crystal & space group & system & functional & remark & calculated energy band gap [eV] \\
\hline
Cs2VF2Br4 & I4/mmm, No. 139 & - & r2SCAN meta-GGA & - & 1.15 \\
MgZrZn2 & - & film, in (110) orientation,, thickness ≈ 12 Å & DFT (PBEsol) & - & 0.00 \\
Hf3TiAs4 & P3m1, No. 156 & (11-20) surface plane, 7.4 Å thick film & HSE06 hybrid DFT & - & 0.00 \\
Zn5STe4 & Imm2, No. 44 & (100) surface plane, 8.4 Å thick film & HSE06 hybrid DFT & - & 2.80 \\
SnAt2 & P63mc, No. 186 & free-standing 2D crystal, N = 2 layers & DFT-LDA & - & 1.40 \\
Co2Fe2PdPtNi2 & P2/m, No. 10 & - & HSE06 hybrid DFT & - & 0.00 \\
Rh2Pd13 & P-1, No. 2 & - & HSE06 hybrid DFT & - & 0.00 \\
AgNi2GaF8 & Cmmm, No. 65 & (010) surface plane, 10.1 Å thick film & HISS & - & 4.39 \\
Pb2CdSTe2 & P-3m1, No. 164 & (11-20) surface plane, 13.0 Å thick film & DFT (PBEsol) & doubtful: the cells may differ in a second way, such as a distortion that only some of them made, so their differences needn't come from the stated change & 0.81 \\
Ge3Si2C & I-4m2 & (100) surface, 3.7 Å film, hydrogen-capped & DFT-LDA & - & 0.88 \\
VFePtPd & I-4m2, No. 119 & (100) surface plane, 7.5 Å thick film & DFT (PBEsol) & doubtful & 0.00 \\
Ti3NbIr4Co4 & Imm2 & - & HSE06 hybrid DFT & - & 0.00 \\
Y3Ag8 & - & (001) film, about 11 Å thick ({210} on the underlying cubic axes), with Li for the outermost Ag & HSE06 hybrid DFT & - & 0.00 \\
molybdenum(IV) oxide (MoO2) & Fm-3m, No. 225 & (111) surface plane, 8.5 Å thick film & PBEsol+DMFT & - & 1.55 \\
Sc3Pd2Al3Si & P-62m, No. 189 & - & OFR2 & - & 0.00 \\
Pd8ZnIn2 & - & film, in (110) orientation,, around 12 Å in thickness, indices relative to the ordered structure's axes, outermost In exchanged for Tl & DFT (PBEsol) & - & 0.00 \\